MVS predicts that cubic double perovskite Ba₂BiTaO₆ has a mh* (harmonic average over directions) of 0.354 m_0.
r2SCAN meta-GGA gives Mg₂ZnBN₃ (space group P6₃/mmc) an electron effective mass m* of 0.25 m_0.
GLLB-SC gives Sn3GeO8 (space group Immm) (-1.6% biaxial strain in the (001) plane) a calculated electronic band gap of 3.58 eV.
r2SCAN meta-GGA predicts that Pd₂AgCu₂In (space group P6̄m2) has a density of electronic states g(E) within roughly 0.2 eV on either side of the Fermi level of 0.334 states/eV per atom.
HSE06 hybrid DFT gives Pb₆SSeTe₄ (space group Cm) (ε_biax = -1% in the (100) plane) a calculated electronic band gap of 0.89 eV.
PET-OMAD-S (machine-learned potential) gives K₄AuI₂Cl (space group Imma) a bulk elastic modulus of 14 GPa.
DFT-LDA gives LuWO₄ (space group Cmmm) a calculated electronic band gap of 0.00 eV.
PET-MAD-S 1.6 (machine-learned potential) gives Sr3Hg2P4 (space group C2/m) (on the lattice of Sr3Zn2P4) a bulk elastic modulus of 71 GPa.
PET-OMat-S (machine-learned potential) gives W₇Ni (space group Im3̄m) a modulus of rigidity (Hill average) of 115.5 GPa, a Young's modulus E in the Hill approximation of 303.6 GPa, a single-crystal elastic constant C11 of 385.3 GPa, a single-crystal elastic constant C12 of 216.5 GPa, a single-crystal elastic constant C44 of 142.5 GPa and a ν_VRH of 0.315.
r2SCAN meta-GGA gives MoCoGe (space group Pnma) (pressure: 4 GPa) (remark: doubtful: the average over energy may be far from the value at the Fermi level itself, and can even change the other way) a density of electronic states g(E) within roughly 0.4 eV on either side of the Fermi level of 0.829 states/eV per atom.
SCAN gives TaVO₄ (space group Pmn2₁) (remark: doubtful: it includes the strain energy of another functional's geometry) an E_form of -2.93 eV per atom.
AM05 predicts that CrPd₅Cu₂ (space group I4/mmm) (remark: not the ground state; doubtful: it includes the strain energy of another functional's geometry) has an E_form of -0.06 eV per atom.
MACE-MPA-0 (machine-learned potential) gives Pt₅InGe (space group P4/mmm) (remark: without LO-TO splitting) a highest-frequency Γ mode without LO–TO splitting of 232 cm⁻¹.
SOGGA gives MnAg₃ (space group P4/mmm) (remark: doubtful: it includes the strain energy of another functional's geometry) an E_form of 0.22 eV per atom.
rVV10+SOC gives SrPb₂Te₃ (space group P3̄m1) an E_form of -0.78 eV per atom.
OFR2 predicts that MoO₂ (space group C2/m) has a density of electronic states g(E) within roughly 0.2 eV on either side of the Fermi level of 0.258 states/eV per atom, a spin polarisation near the Fermi level of 97.57 % and a maximum local spin moment of 1.940 μ_B.
v2-sregTM gives WCo6Al5 (space group Cmmm) (spins ferromagnetic) a density of electronic states g(E) within roughly 0.4 eV on either side of the Fermi level of 0.403 states/eV per atom, a spin polarisation near the Fermi level of 58.61 % and a maximum local spin moment of 0.683 μ_B.
DFT (PBEsol) predicts that Pd₃Te₈ (space group R3̄) (uniaxial [0001] strain of +1.6%) has an average volume per atom of 24.7 Å^3/atom.
DFT (PBEsol) gives ordered Cd₀.₅Zn₀.₅Te (space group R3m) (ε_biax = -3% in the (0001) plane) a lowest q = 0 optical phonon frequency ν_opt (minus sign if imaginary) of 32.00 cm⁻¹.
r2SCAN meta-GGA predicts that SrNiS₃ (space group P6₃/mmc) has a density of electronic states g(E) within roughly 0.2 eV on either side of the Fermi level of 0.270 states/eV per atom.
rSCAN gives Mg4In2AsPN8 (space group Pm) a calculated electronic band gap of 2.24 eV.
rev-vdW-DF2 gives Cu2CdSnS4 (space group C2) a density of electronic states g(E) within roughly 0.4 eV on either side of the Fermi level of 0.459 states/eV per atom.
LAK predicts that MgBi₂O₄ (space group C2/m) (pressure: 4.5 GPa) has a mh* (harmonic average over directions) of 0.904 m_0.
r2SCAN meta-GGA gives Ni₂CuSn (space group Fm3̄m) (ε_biax = -1% in the (111) plane) an a-axis lattice constant of 5.892 Å, a mass density of 9.734 g/cm^3, a nearest-neighbor distance averaged over all atoms of 2.539 Å, a shortest Sn–neighbor distance in the first coordination shell of 2.545 Å, a longest Sn bond length in the first coordination shell of 2.570 Å and a strain component in the direction normal to (111) of 0.759 %. In the lab, unstrained Ni2CuSn (D0_3, Fm-3m) shows a = 5.934 Å.